Computed values

Ba2AgIn7 [C222], Mg substituting for In (site 1 of 5), 1 in 21
functional: AM05
density of states within about 0.4 eV of the Fermi energy: 0.396 states/eV per atom

tetragonal MnPdAl2 [P4/mmm, no. 123], Al_Mn^{0}, supercell size: 32 atoms
functional: r²SCAN
density of states within about 0.4 eV of the Fermi energy: 0.360 states/eV per atom
electron spin polarization in an energy window around EF: -4.86 %
net spin magnetization integrated over the cell: 20.37 μB
maximum spin magnetic moment on a single atom: 3.158 μB

Zr5Ti5Ge6 [Amm2], Al substituting for Ge (site 1 of 4), 1 in 12
functional: HISS
density of states within about 0.4 eV of the Fermi energy: 0.373 states/eV per atom

trigonal Co2NiCu [P3m1, no. 156], Ni_Cu^{0}, supercell size: 36 atoms
functional: PBEsol
density of states within about 0.4 eV of the Fermi energy: 0.915 states/eV per atom
electron spin polarization in an energy window around EF: -53.39 %
net spin magnetization integrated over the cell: 33.97 μB
maximum spin magnetic moment on a single atom: 1.678 μB

SnAgAuInBi [P3m1]
functional: PBEsol+D3(BJ)
density of states within about 0.4 eV of the Fermi energy: 0.402 states/eV per atom

Ir2Pt [Cmcm], Ni substituting for Pt, 1 in 12
functional: PBEsol
density of states within about 0.4 eV of the Fermi energy: 1.171 states/eV per atom

TaN [P-62m], Ir substituting for Ta (6-fold site), 1 in 18
functional: HSE06
density of states within about 0.4 eV of the Fermi energy: 0.104 states/eV per atom

monoclinic Ti10CuSb5 [C2, no. 5], H_i^{0}, supercell size: 32 atoms
functional: PBEsol
density of states within about 0.4 eV of the Fermi energy: 0.910 states/eV per atom